Relaxed structures from a DFT study of interstitial Si near the interface of HfO2/SiO2 on Si(001)

They can include metastable forms and reference structures, such as a clean host or a free molecule. Learned potentials proposed many of the starting structures, and made any amorphous part.

A periodic cell (H8Hf66O260Si245, charge +2), relaxed in HSE06:
579
Lattice="10.8885 10.8885 0 -10.8885 10.8885 0 1.0762 -0.3654 37.9438" pbc="T T T"
O -8.025 13.599 0.127
O 2.862 13.6 0.13
O -2.552 8.098 0.196
O -2.559 18.979 0.194
Si -1.416 9.257 0.278
Si -6.851 14.724 0.293
Si 4.029 14.731 0.309
Si -1.427 20.142 0.282
Si 1.605 1.717 0.419
Si 2.017 7.046 0.377
Si -6.78 9.369 0.422
Si 4.115 9.377 0.424
Si 1.601 12.607 0.415
Si 2.005 17.931 0.39
Si -3.672 6.966 0.512
Si -3.681 17.849 0.507
Si -1.706 3.559 0.621
Si -3.377 12.672 0.58
Si 7.508 12.676 0.589
Si -1.708 14.449 0.615
Si 0.254 8.135 1.548
Si -8.054 10.926 1.615
Si 2.835 10.93 1.614
Si 0.246 19.026 1.557
Si 3.031 5.447 1.715
Si -5.248 8.183 1.747
Si 5.64 8.182 1.748
Si -2.404 10.891 1.717
Si 8.48 10.891 1.722
Si -5.212 13.652 1.66
Si 5.673 13.658 1.668
Si 3.023 16.337 1.73
Si -2.568 5.373 1.804
Si 0.107 13.639 1.849
Si -2.573 16.259 1.801
Si 0.11 2.749 1.852
Si -1.09 6.78 2.995
Si -9.353 9.523 2.998
Si 1.538 9.522 2.993
Si -3.849 9.557 3.047
Si -6.612 12.249 2.974
Si 4.273 12.251 2.978
Si -1.097 17.665 2.997
Si 1.567 4.144 3.065
Si -6.539 6.788 3.125
Si 4.349 6.784 3.121
Si 7.036 9.555 3.051
Si 1.56 15.029 3.071
Si -1.096 1.277 3.187
Si -3.956 4.096 3.158
Si -1.098 12.167 3.185
Si -3.959 14.98 3.155
Si -2.532 2.693 4.428
Si 0.222 5.474 4.436
Si -2.475 8.149 4.363
Si -7.97 8.177 4.38
Si 2.919 8.175 4.376
Si -5.253 10.901 4.379
Si 5.632 10.9 4.381
Si -7.953 13.612 4.37
Si -2.534 13.58 4.428
Si 2.932 13.61 4.374
Si 0.215 16.36 4.439
Si -2.478 19.035 4.367
Si -5.239 5.454 4.531
Si -10.625 10.822 4.491
Si 0.263 10.821 4.485
Si -5.24 16.339 4.529
Si -1.148 4.075 5.762
Si 4.26 4.063 5.794
Si -3.823 6.82 5.793
Si 1.577 6.83 5.77
Si -6.595 9.528 5.752
Si -1.143 9.481 5.783
Si 4.29 9.524 5.752
Si -9.274 12.244 5.778
Si -3.9 12.236 5.771
Si 1.61 12.24 5.779
Si 6.989 12.236 5.768
Si -1.153 14.96 5.765
Si 4.259 14.953 5.791
Si -3.826 17.704 5.796
Si 1.575 17.718 5.769
Si -1.144 20.367 5.785
Si 0.222 2.712 7.118
Si -2.488 5.432 7.149
Si 2.918 5.455 7.122
Si -5.218 8.176 7.123
Si 5.666 8.171 7.124
Si -7.927 10.89 7.149
Si -2.516 10.869 7.098
Si 2.955 10.885 7.148
Si 8.369 10.867 7.097
Si -5.243 13.6 7.131
Si 0.217 13.595 7.119
Si 5.646 13.602 7.124
Si 2.916 16.343 7.12
Si 0.215 8.142 7.152
Si -2.492 16.316 7.155
Si 0.215 19.029 7.153
Si -1.163 1.341 8.453
Si -3.878 4.064 8.479
Si 1.57 4.098 8.473
Si -6.585 6.792 8.469
Si -1.135 6.789 8.518
Si 4.303 6.788 8.477
Si -9.306 9.511 8.482
Si -3.848 9.53 8.483
Si 1.578 9.508 8.488
Si 7.032 9.527 8.481
Si -1.166 12.229 8.464
Si 4.32 12.25 8.5
Si -6.567 12.25 8.513
Si -3.88 14.948 8.491
Si 1.567 14.982 8.468
Si -1.137 17.674 8.518
Si 2.957 2.768 9.823
Si -5.232 5.429 9.835
Si 5.653 5.422 9.849
Si -7.926 8.16 9.839
Si 2.959 8.156 9.844
Si 0.176 10.849 9.817
Si -5.179 10.894 9.849
Si 5.698 10.895 9.842
Si 11.067 10.85 9.805
Si -2.53 13.572 9.848
Si 8.36 13.574 9.831
Si 2.959 13.652 9.812
Si 0.217 5.424 9.865
Si -2.509 8.161 9.858
Si 8.372 8.156 9.854
Si 0.218 16.306 9.863
Si 1.564 1.362 11.054
Si 1.572 12.25 11.054
Si -1.188 4.059 11.171
Si -3.889 6.798 11.188
Si 1.593 6.793 11.202
Si 7 6.792 11.195
Si -6.515 9.513 11.169
Si 4.362 9.519 11.169
Si 9.714 9.518 11.231
Si -1.184 14.949 11.183
Si 4.322 14.975 11.236
Si 1.592 17.683 11.189
Si 4.321 4.081 11.261
Si -1.171 9.516 11.253
Si -3.853 12.22 11.277
Si 7.034 12.226 11.254
Si 0.18 2.634 12.424
Si -7.904 10.955 12.362
Si 2.974 10.953 12.38
Si 0.198 13.525 12.426
Si -2.541 5.437 12.532
Si -2.54 16.325 12.55
Si 0.221 19.034 12.539
Si 2.963 5.486 12.596
Si 0.236 8.15 12.563
Si -5.187 8.162 12.604
Si 5.693 8.167 12.592
Si -5.209 13.587 12.646
Si 5.684 13.603 12.616
Si 2.974 16.38 12.573
Si -2.545 10.824 12.689
Si 8.34 10.829 12.658
Si 1.549 3.997 13.717
Si -9.213 9.582 13.678
Si 1.683 9.584 13.733
Si 1.558 14.915 13.707
Si -1.142 6.769 13.89
Si -6.607 12.163 13.914
Si -1.082 12.186 13.91
Si 4.296 12.191 13.888
Si 9.767 12.196 13.904
Si -1.151 17.683 13.903
Si -6.625 6.901 13.998
Si 4.259 6.918 13.999
Si -3.863 14.98 13.998
Si 7.014 14.997 13.98
Si -3.868 9.446 14.141
Si 7.025 9.457 14.105
Si 0.04 5.128 15.047
Si 0.056 16.055 15.044
Si 0.543 0.142 15.089
Si 2.618 2.448 15.079
Si 2.657 13.386 15.058
Si -2.196 2.948 15.173
Si 5.853 5.751 15.24
Si -7.618 8.737 15.156
Si 3.338 8.793 15.18
Si -5.792 10.356 15.209
Si 5.143 10.405 15.179
Si 0.587 11.062 15.152
Si -2.14 13.834 15.164
Si -5.031 5.75 15.27
Si -2.625 7.786 15.426
Si 8.234 7.817 15.429
O 1.546 1.326 15.597
O 1.588 12.273 15.587
O -1.063 4.044 15.66
O 7.055 6.738 15.731
O -1.034 14.957 15.652
O -3.82 6.731 15.759
H 0.82 5.754 16.138
H 0.826 16.682 16.14
O 3.056 3.207 16.448
O 3.11 14.137 16.43
O 0.249 21.037 16.444
O -2.657 13.061 16.515
O 8.066 13.119 16.511
O 5.07 5.382 16.627
O 0.376 10.264 16.578
H -5.528 10.779 16.614
H 5.414 10.825 16.585
O 2.451 19.46 16.602
O 2.624 8.747 16.69
O 5.107 16.262 16.672
O -1.899 7.986 16.909
O -2.012 18.957 16.933
Si 1.242 20.188 17.419
Si 1.374 9.38 17.514
O -4.301 14.554 17.81
Si 2.659 3.309 18.004
Si 5.362 4.687 18.037
O -0.739 5.819 18.008
Si 7.842 13.632 18.023
Si -2.976 13.652 17.98
Si 2.631 14.242 17.963
O 6.539 14.583 18.036
O -0.863 16.793 17.985
Si -0.957 7.419 18.095
O 0.468 8.175 18.098
O 1.113 14.855 18.062
Si 5.302 15.614 18.12
O 1.143 3.923 18.174
Si -1.126 18.384 18.166
O 0.314 19.108 18.182
O -1.616 3.386 18.475
O -8.97 10.252 18.526
O -1.592 14.344 18.508
O 3.933 4.145 18.605
O 3.845 15.103 18.642
Si -0.336 15.39 18.61
Si -0.34 4.39 18.67
O -8.183 12.747 18.693
O 2.722 12.787 18.657
O 1.96 10.251 18.765
O 7.392 12.436 19.002
O -3.476 12.524 19
O 5.997 5.692 19.153
O -5.084 5.777 19.264
Si -8.893 11.543 19.478
O -1.623 7.683 19.592
Si 2.105 11.639 19.59
O -1.893 18.651 19.61
O 0.486 1.178 19.848
O -4.236 10.165 19.888
O 6.546 10.14 20.033
O 0.622 12.19 19.977
Si -3.358 11.496 20.213
O -0.097 15.663 20.184
O -0.256 4.561 20.28
Si 7.421 11.494 20.295
O -1.756 11.219 20.355
O 9.002 11.17 20.524
Si -4.514 5.459 20.734
Si -4.454 16.232 20.667
O 0.583 6.917 20.793
O -8.132 11.135 20.833
O -3.131 4.637 20.858
Si -0.555 1.002 21.039
Si -0.912 7.497 21.021
O 2.943 11.457 20.972
Si -0.543 12 21.033
O -3.039 15.539 21.02
O 2.645 5.109 21.061
Si -1.712 18.954 21.193
O 5.257 4.473 21.314
Hf 5.943 8.833 21.343
Hf -5.015 9.061 21.29
O 6.484 6.785 21.411
O -4.391 6.965 21.397
O 5.36 15.353 21.54
O -0.536 19.913 21.541
O 3.427 2.685 21.612
O -3.822 12.058 21.65
O 4.107 8.06 21.67
O 6.921 12.15 21.691
O 3.151 16.692 21.742
Si 3.784 4.202 21.814
Hf -1.44 4.387 21.792
Si 1.539 6.044 21.765
Hf -1.145 15.452 21.754
O -0.922 2.4 21.875
O -0.83 8.801 21.937
O -0.88 13.389 21.87
O -6.756 8.268 21.997
O -1.684 6.501 22.103
O 7.853 8.645 22.057
O -1.533 17.54 22.063
O 3.046 14.053 22.246
O 1.493 18.632 22.171
O 0.129 0.317 22.346
Si 3.944 15.386 22.253
O -0.043 11.206 22.365
Si 2.953 18.14 22.427
Si 2.816 7.761 22.568
O -3.604 9.174 22.59
O -5.886 10.55 22.583
Hf -7.661 11.872 22.596
O 5.27 10.252 22.698
O 2.153 9.256 22.835
Hf 3.226 12.017 22.845
O 0.666 5.154 22.873
Hf 0.624 20.157 23.135
O 0.399 15.646 23.17
Hf -3.408 7.252 23.279
Hf -3.285 17.523 23.27
Hf 0.26 9.435 23.385
O -8.423 9.979 23.384
O 1.651 2.105 23.464
O 3.627 4.657 23.452
Hf -4.31 11.66 23.527
Hf 6.572 11.78 23.613
O 1.569 12.74 23.639
O -5.911 12.863 23.698
O -4.441 15.901 23.729
O 4.883 12.815 23.829
Hf -0.391 1.63 23.893
O -1.641 4.496 23.947
O -4.059 5.356 23.907
Hf -0.501 12.615 23.916
O 3.93 15.594 23.897
O -2.048 15.773 23.928
O 5.901 7.587 24.004
O 8.412 12.834 24.004
O -2.512 12.923 23.973
O 3.37 7.386 24.131
O 3.261 18.16 24.098
O -5.132 7.733 24.212
Hf -6.586 9.295 24.183
Hf 1.908 14.751 24.212
Hf 1.895 3.888 24.382
Hf 4.638 9.194 24.39
O 0.57 7.8 24.57
O 3.361 10.815 24.735
Hf -0.478 16.91 24.744
O 0.519 18.725 24.685
Hf -0.581 6.067 24.77
O -2.135 7.522 24.817
O 10.669 10.734 24.753
O -0.376 10.778 24.792
O -2.182 18.325 24.768
Hf 5.002 5.853 24.858
O -4.789 10.189 24.948
O 6.289 10.19 24.973
Hf -3.443 14.504 24.957
Hf 7.642 14.553 25
Hf 5.12 16.903 25.032
O -7.26 11.231 25.148
O 0.202 3.05 25.302
O 0.166 13.99 25.29
O 1.262 5.531 25.487
O 1.388 16.376 25.468
O -4.246 12.537 25.595
O 6.645 12.64 25.627
Hf -6.301 12.999 25.713
O -5.36 14.892 25.798
O 5.741 15.055 25.845
O 2.794 3.056 25.92
O 2.786 13.841 25.874
Hf 2.163 7.336 26.015
Hf 2.118 18.252 25.981
O -7.227 8.791 26.098
Hf 4.713 13.347 26.082
O 3.805 8.72 26.233
O 6.627 6.278 26.257
O 3.689 5.934 26.397
O -4.204 6.38 26.458
O 8.628 9.785 26.52
O 3.76 16.936 26.522
O -1.17 6.03 26.622
O -2.297 9.805 26.557
O -1.107 16.913 26.614
Hf 8.286 7.596 26.763
O 1.217 9.134 26.796
Hf 2.971 10.472 26.832
Hf 10.519 10.499 26.79
Hf -4.119 10.687 26.805
O 1.463 0.814 26.916
O -2.852 3.797 26.921
Hf -2.617 7.649 26.877
Hf -0.408 10.515 26.881
Hf 6.857 10.68 26.857
O 1.424 11.697 26.858
O -2.941 14.673 26.867
O 1.233 20.049 26.895
Hf -7.893 10.476 26.987
O -0.961 1.52 27.11
O -0.958 12.422 27.094
O 4.722 11.565 27.179
Hf 0.948 13.635 27.208
Hf 0.921 2.713 27.256
O -6.132 11.712 27.383
O -4.37 8.833 27.625
O 6.547 8.829 27.581
Hf -4.393 15.839 27.834
Hf -4.354 4.928 27.896
O 1.982 6.941 28.055
O -0.922 7.944 28.076
O 5.094 14.153 28.053
O 1.883 17.853 28.067
O -0.971 18.833 28.06
O -0.494 3.969 28.246
O -3.606 12.051 28.236
O -0.485 14.86 28.211
O 2.256 3.776 28.338
O 7.326 12.003 28.29
O 2.344 14.699 28.301
Hf -2.01 2.556 28.446
Hf -2.038 13.465 28.399
O -5.959 14.556 28.385
Hf 3.375 5.466 28.469
Hf 3.262 16.497 28.496
O -2.912 17.089 28.504
O -2.877 6.185 28.603
Hf -0.945 5.887 28.825
O 5.188 6.41 28.788
O 2.719 9.771 28.813
Hf -0.971 16.791 28.778
O -5.708 6.293 28.883
O -8.17 9.734 28.941
O -0.281 10.353 28.902
O 10.581 10.376 28.883
Hf 0.847 8.53 28.982
Hf 0.76 19.457 29.007
Hf -5.281 12.808 29.215
Hf 5.673 12.664 29.343
O 0.946 12.804 29.336
O 0.903 1.903 29.381
Hf -5.13 8.303 29.432
Hf 5.737 8.325 29.377
O -3.604 14.408 29.416
O 7.276 14.393 29.456
O -5.471 10.447 29.678
O 5.391 10.516 29.654
O -7.149 12.409 29.886
O 3.741 12.422 29.866
O 0.229 6.959 30.12
O 0.169 17.843 30.12
Hf 2.36 2.979 30.24
Hf 2.371 13.891 30.224
O -1.592 12.821 30.267
O 9.276 12.831 30.322
O 2.934 5.101 30.356
O -3.523 8.191 30.404
O 7.32 8.196 30.396
O 2.914 15.988 30.38
Hf 3.537 10.376 30.494
Hf -7.25 10.378 30.553
Hf 0.006 11.433 30.6
Hf 10.878 11.397 30.624
O -1.339 4.719 30.773
O 4.363 8.512 30.846
O -1.367 15.584 30.754
O -6.501 8.46 30.903
O 0.959 9.398 30.872
O 0.812 20.276 30.917
O -5.044 13.421 31.243
O 5.835 13.44 31.276
Hf -2.974 14.174 31.421
Hf 7.941 14.186 31.461
O 1.935 0.879 31.603
O 1.962 11.784 31.588
O 1.044 14.602 31.643
O 1.065 3.738 31.668
Si -0.297 4.547 31.992
Si -3.16 8.42 31.963
Si 7.68 8.426 31.953
Si -0.324 15.406 31.968
O 3.503 3.397 32.078
O -3.82 4.969 32.109
O 3.489 14.291 32.089
O -3.829 15.85 32.097
O -1.687 7.878 32.176
Hf 0.304 7.909 32.169
O -1.751 18.745 32.2
Hf 0.239 18.77 32.181
O 2.413 7.244 32.252
O -3.401 9.972 32.301
O 7.45 9.98 32.298
O -1 11.018 32.268
O 9.852 11.026 32.299
O 2.379 18.118 32.273
Hf 2.541 5.222 32.468
Si -6.062 13.498 32.524
Hf 2.493 16.099 32.485
O 0.365 5.86 32.634
O -3.077 12.608 32.603
O 7.781 12.617 32.632
Si 4.816 13.523 32.56
O 0.339 16.713 32.625
O -7.693 9.856 32.687
O 3.207 9.874 32.669
O -4.361 7.622 32.798
O 6.469 7.626 32.782
O -6.639 12.006 32.844
O 4.715 5.975 32.935
Si -2.474 11.159 32.924
Si 8.379 11.16 32.942
O 4.26 12.033 32.895
Hf -6.855 7.967 32.999
Hf 4.065 7.992 32.973
Si -8.156 11.381 32.994
Si 2.751 11.396 32.993
O 4.733 16.878 32.969
O -1.124 3.626 33.077
Si -4.508 5.977 33.135
Si 6.361 5.965 33.117
O -1.133 14.494 33.068
O 0.295 8.748 33.946
O -5.456 14.197 33.856
O 5.423 14.236 33.881
O 0.264 19.621 33.952
O 1.915 0.79 34.309
O 1.913 11.695 34.296
O 2.454 5.233 34.413
O 2.433 16.117 34.427
O -3.7 5.854 34.536
O 7.163 5.865 34.523
O -2.624 10.973 34.537
O 8.216 10.966 34.552
Si -0.915 14.335 34.742
Si -0.903 3.443 34.753
O 3.423 7.644 34.803
O 3.386 18.528 34.833
O 0.622 2.888 35.073
O 0.61 13.781 35.071
O -1.622 7.465 35.243
O -2.11 13.4 35.242
O 8.79 13.39 35.237
O 3.484 2.529 35.316
O -1.259 4.913 35.297
O 3.473 13.437 35.326
O -1.279 15.808 35.275
O -1.652 18.358 35.252
Si 2.453 6.478 35.445
Si -0.136 8.152 35.381
Si -5.78 13.674 35.391
Si 5.097 13.7 35.412
Si -0.162 19.034 35.391
Si 1.954 1.954 35.456
Si -2.4 6.068 35.503
O -4.692 12.449 35.508
O 6.188 12.48 35.527
Si 1.946 12.85 35.453
Si -2.424 16.956 35.496
Si 2.421 17.359 35.466
Si -3.079 12.134 35.569
Si 7.796 12.144 35.579
O 0.946 7 35.705
O 0.909 17.872 35.717
O -0.08 9.22 36.621
O -5.45 14.674 36.627
O 5.424 14.701 36.647
O -0.092 20.106 36.626
O 1.87 1.254 36.905
O 2.874 5.91 36.898
O 1.867 12.144 36.901
O 2.842 16.789 36.918
O -3.02 5.998 36.991
O -3.037 16.878 36.988
H -5.061 9.571 37.149
O -2.733 11.681 37.061
O 8.149 11.691 37.07
H -0.169 3.603 37.222
H 5.839 9.581 37.155
H -0.171 14.501 37.218
O -6.786 7.87 37.891
O 4.108 7.882 37.886
